Computed values

crystal & space group & method & remark & highest zone-center phonon [cm-1] \\
\hline
CrMnIrSi & F$\bar{4}$3m & DFT (PBEsol) & doubtful; without LO-TO splitting & 323 \\
HfZrSSe$_{3}$ & Cm & PET-OMat-S+D3(BJ) (machine-learned potential) & without LO-TO splitting & 294 \\
Cs2CaI4 & I4/mmm & DFT (PBEsol) & without LO-TO splitting & 194 \\
Ca$_{3}$Ni$_{2}$Sn$_{4}$ & C2/m & MACE-MPA-0 (machine-learned potential) & without LO-TO splitting & 190 \\
LaYSc2O6 & Pmn21 & DFT (PBEsol) & without LO-TO splitting & 659 \\
RbCuTe3 & C2/c & PET-OMAD-S (machine-learned potential) & doubtful: it relaxed to a cell whose proportions differ from the given one's by over 8%; without LO-TO splitting & 181 \\
PdGeBi & C2/m & DFT (PBEsol) & without LO-TO splitting & 231 \\
Sc$_{3}$SnO & P4/mbm & SevenNet-l3i5 (machine-learned potential) & doubtful; without LO-TO splitting & 377 \\
Y$_{2}$Ag$_{2}$Sn & P4/mbm & DFT (PBEsol) & without LO-TO splitting & 191 \\
strontium hexafluorotitanate & Fm$\bar{3}$m & DFT (PBEsol) & without LO-TO splitting & 631 \\
MnCr$_{2}$TaO$_{8}$ & Cmmm & PET-OMat-S (machine-learned potential) & not the ground state; without LO-TO splitting & 792 \\
Mn$_{4}$FePtNi$_{4}$ & P4/m & DFT (PBEsol) & without LO-TO splitting & 288 \\
Ba$_{2}$TiSe$_{4}$ & I4/mmm & DFT (PBEsol) & without LO-TO splitting & 236 \\
RuRhCoAl & P3m1 & PET-OMat-S (machine-learned potential) & without LO-TO splitting & 364 \\
Ti$_{7}$Nb$_{3}$ & C2/m & PET-OMat-S (machine-learned potential) & without LO-TO splitting & 220 \\
TiIrAu & C2/m & PET-OMAD-S (machine-learned potential) & without LO-TO splitting & 269 \\